Simulation summary

1. K2Ni3S4 in Fddd: r²SCAN hole effective mass along the a axis 1.6 mₑ, hole eff. mass (b direction) 1.6 mₑ
2. C12H32CuF2N4O4 in P-1, triclinic: r2SCAN+rVV10 hole effective mass at 8° from [011] 16 mₑ
3. ordered CsSnI0.5Cl2.5 in Amm2, orthorhombic: r2SCAN+rVV10 hole eff. mass (b direction) 0.12 mₑ, hole effective mass along the a axis 0.19 mₑ, hole eff. mass (c direction) 0.35 mₑ
4. RbNaNi2Cl8 in R-3: r2SCAN+U+rVV10 in-plane (ab) hole effective mass 4.7 mₑ, hole eff. mass (c direction) 15 mₑ
5. ErPS in Pnma: r²SCAN hole effective mass along the a axis 0.23 mₑ, hole eff. mass (b direction) 0.41 mₑ, hole eff. mass (c direction) 5.9 mₑ
6. C10H11NOS in P-1: r2SCAN+rVV10 hole effective mass at 6° from the b axis 3.2 mₑ, hole effective mass at 25° from [10−1] 15 mₑ, hole effective mass at 9° from [101] 27 mₑ
7. Cs3CdCl5 in I4/mcm, tetragonal: r2SCAN+rVV10 in-plane (ab) hole effective mass 2.6 mₑ
8. Ca2TaMoO6 in C2/m, monoclinic: r2SCAN+U hole mass 12° off the bc-plane normal 2.5 mₑ, hole eff. mass (b direction) 6.2 mₑ, hole eff. mass (12° from c) 6.8 mₑ
9. Fr2Mg2Te3 in C2/m, monoclinic: r2SCAN+rVV10 hole eff. mass (b direction) 0.54 mₑ, hole effective mass at 19° from [101] 6.9 mₑ, hole effective mass at 11° from [10−1] 12 mₑ
10. Ba2HfO4 in Pbam, orthorhombic: r²SCAN hole effective mass along the a axis 2.2 mₑ, hole eff. mass (b direction) 2.2 mₑ, hole eff. mass (c direction) 2.3 mₑ
11. GaAlSb2 in R3m: r2SCAN+rVV10 in-plane (ab) hole effective mass 0.32 mₑ, hole eff. mass (c direction) 0.33 mₑ
12. Cs2SbHCl6 in Cm, monoclinic: r2SCAN+rVV10 hole eff. mass (2° from c) 0.82 mₑ, hole mass 2° off the bc-plane normal 2.0 mₑ, hole eff. mass (b direction) 9.4 mₑ
13. AcPuO5H in C2/c, monoclinic: r²SCAN hole eff. mass (2° from c) 8.2 mₑ, hole eff. mass (b direction) 35 mₑ
14. (NH4)2Cu(PO3F)2·2H2O in C2/m, monoclinic: r2SCAN+rVV10 hole eff. mass (c direction) 8.2 mₑ, hole eff. mass (b direction) 41 mₑ
15. RbBa2Cr2Cl11 in I4/mmm, tetragonal: r2SCAN+U+rVV10 in-plane (ab) hole effective mass 4.8 mₑ, hole eff. mass (c direction) 1.5 mₑ
16. ordered Cs0.5Rb0.5YbP in P4mm, tetragonal: r2SCAN+rVV10 in-plane (ab) hole effective mass 39 mₑ
17. C18H16CoN14O2 in P-1, triclinic: r2SCAN+rVV10 m_h* (7° from b*) 15 mₑ
18. Sr2LuWO6 in C2/m: r2SCAN+U hole eff. mass (2° from c) 3.5 mₑ, hole eff. mass (b direction) 3.7 mₑ, hole mass 2° off the bc-plane normal 43 mₑ
19. Sr7Zr(BO3)6 in R-3: r²SCAN in-plane (ab) hole effective mass 12 mₑ, hole eff. mass (c direction) 5.8 mₑ
20. C16H28N2O16S2 in P-1: r2SCAN+rVV10 hole eff. mass (b direction) 7.6 mₑ
21. RbPb2BiCl8 in P2/m: r2SCAN+rVV10 hole effective mass m_h* at 21° from the (001) normal 0.85 mₑ, hole eff. mass (b direction) 1.1 mₑ, hole effective mass at 21 degrees from the crystallographic a direction 1.2 mₑ
22. Li2CaCeCl8 in P-1: r2SCAN+rVV10 hole effective mass at 15° from the b axis 3.3 mₑ, hole mass 15° off the bc-plane normal 12 mₑ
23. Ti2NiOsSb2 in I-42d, tetragonal: r²SCAN in-plane (ab) hole effective mass 0.98 mₑ, hole eff. mass (c direction) 0.75 mₑ
24. C13H16ClN3O2S in P-1: r2SCAN+rVV10 hole effective mass at 7 degrees from the crystallographic a direction 2.9 mₑ, hole effective mass at 17° from [1−1−1] 12 mₑ, hole effective mass at 12° from [01−1] 16 mₑ